Simulation summary

YSc2InN4 (space group I-4m2), (100) surface, 6.9 Å film; PET-OMat-S (machine-learned potential); surface formation energy: 0.91 J m-2
B27 titanium monosilicide, (100) facet, 13.1 Å film; r²SCAN (remark: doubtful: it includes the strain energy of another functional's geometry); surface formation energy: 2.45 J m-2
trigonal MnZnTe2 (space group P-3m1), (10-10) facet, 14.2 Å film; MACE-MPA-0 (machine-learned potential); surface formation energy: 0.19 J m-2
ScAlN2 (space group P4/mmm), (110) surface, 8.6 Å film; PBE; surface formation energy: 0.95 J m-2
anatase hafnium dioxide (space group I4_1/amd), (100) facet, 7.9 Å film; PBE (remark: doubtful: it includes the strain energy of another functional's geometry); surface formation energy: 0.99 J m-2
CuPt-ordered InGaAs2, (11-20) facet, 6.2 Å film; PW91 (remark: doubtful: it includes the strain energy of another functional's geometry); surface formation energy: 0.50 J m-2
tetragonal LiMgAs (space group P4/nmm), (100) facet, 11.8 Å film; rev-vdW-DF2 (remark: doubtful: it includes the strain energy of another functional's geometry); surface formation energy: 0.96 J m-2
monoclinic SnGe2O6 (space group C2/c), (001) facet, 5.3 Å film; PBE (remark: doubtful: it includes the strain energy of another functional's geometry); surface formation energy: 1.08 J m-2
Sn2PbS3 (space group P-3m1), (10-10) surface, 14.5 Å film; optB86b-vdW (remark: doubtful: it includes the strain energy of another functional's geometry); surface formation energy: 0.51 J m-2
orthorhombic TiPtSi (space group Pnma), (001) facet, 18.3 Å film; PBEsol; surface formation energy: 2.57 J m-2
lautite (CuAsS) (space group Pnma), (010) surface, 7.5 Å film; rSCAN (remark: doubtful: it includes the strain energy of another functional's geometry); surface formation energy: 0.47 J m-2
anti-rutile dititanium nitride, (001) facet, 7.6 Å film; PBEsol (remark: doubtful: it includes the strain energy of another functional's geometry); surface formation energy: 2.96 J m-2